TiTaAl6 in P4/mmm, biaxially strained by -1% in the (001) plane
functional: DFT-r2SCAN
N(E) within ~0.2 eV of E_F: 0.245 states/eV per atom

MnP-type NiSi in Pnma
functional: DFT (LDA)
N(E) within ~0.2 eV of E_F: 0.248 states/eV per atom

TiCo2Be in Fm-3m, biaxially strained by +2.25% in the (110) plane
functional: DFT-PBEsol
remark: doubtful
N(E) within ~0.2 eV of E_F: 0.192 states/eV per atom

Mn2AlSb in P21
functional: DFT-PBEsol
N(E) within ~0.2 eV of E_F: 0.518 states/eV per atom
electron spin polarization in an energy window around E_F: -44.79 %
max. atomic spin moment m_s: 2.339 μB

MnFe4Co2 in Fmm2, biaxially strained by -0.8% in the (001) plane
functional: DFT-PBE
N(E) within ~0.2 eV of E_F: 0.978 states/eV per atom
electron spin polarization in an energy window around E_F: -4.19 %
max. atomic spin moment m_s: 2.642 μB
strain-induced change in total energy: 1.761 meV/atom
average in-plane stress (tensile positive): -3.214 GPa

Mn3Fe3Pb2 in P-6m2, fixed Mn3Fe3Sn2 cell
functional: DFT (LDA)
N(E) within ~0.2 eV of E_F: 0.864 states/eV per atom
electron spin polarization in an energy window around E_F: 33.79 %
max. atomic spin moment m_s: 1.731 μB

BaAg5 in P6/mmm, (0001) in-plane biaxial strain of +1.6%, no out-of-plane cell relaxation
functional: DFT-PBEsol
remark: doubtful
N(E) within ~0.2 eV of E_F: 0.517 states/eV per atom

HfNi2Si2 in I4/mmm, biaxially strained by -0.8% in the (001) plane
functional: DFT-PBEsol
N(E) within ~0.2 eV of E_F: 0.556 states/eV per atom

InBN2 in P-6m2
functional: DFT-r2SCAN
N(E) within ~0.2 eV of E_F: 0.121 states/eV per atom

CuSn3O4 in P4/mmm
functional: DFT-PBEsol
N(E) within ~0.2 eV of E_F: 0.504 states/eV per atom
max. atomic spin moment m_s: 0.000 μB

NbS in F-43m
functional: DFT (LDA)
N(E) within ~0.2 eV of E_F: 1.263 states/eV per atom
mean Fermi speed: 3.823 10⁵ m/s

Be in P63/mmc, biaxially strained by +0.8% in the (0001) plane
functional: DFT-PBE
N(E) within ~0.2 eV of E_F: 0.058 states/eV per atom
strain-induced change in total energy: 1.212 meV/atom
average in-plane stress (tensile positive): 3.008 GPa